Computed values

Hf3ZrC2N2 (#12), neutral carbon vacancy, 32-atom cell | r²SCAN+D3(BJ) | near-Fermi-level density of states (DOS, window half-width ≈ 0.4 eV): 0.236 states/eV per atom
Hf3Zr3C4N2 (#164) | hybrid DFT (HSE06) | near-Fermi-level density of states (DOS, window half-width ≈ 0.4 eV): 0.152 states/eV per atom
ZrSe3 (#11) | rVV10 (remark: doubtful: the average over energy may be far from the value at the Fermi level itself, and can even change the other way) | near-Fermi-level density of states (DOS, window half-width ≈ 0.4 eV): 0.115 states/eV per atom
Ca5Ge3H (#69) | hybrid DFT (HSE06) | near-Fermi-level density of states (DOS, window half-width ≈ 0.4 eV): 0.414 states/eV per atom
Nb2MoRu (#225) | DFT (LDA) | near-Fermi-level density of states (DOS, window half-width ≈ 0.4 eV): 0.571 states/eV per atom
Ti3InS6 (#164), arsenic-for-sulfur substitution (site 1 of 3), 1 in 18 | MS-PBEl | near-Fermi-level density of states (DOS, window half-width ≈ 0.4 eV): 0.317 states/eV per atom
HfTa3C4 (#65) | r²SCAN+D3(BJ)-ATM | near-Fermi-level density of states (DOS, window half-width ≈ 0.4 eV): 0.279 states/eV per atom
WTi2SiC4 (#6) | DFT (r2SCAN) | near-Fermi-level density of states (DOS, window half-width ≈ 0.4 eV): 0.319 states/eV per atom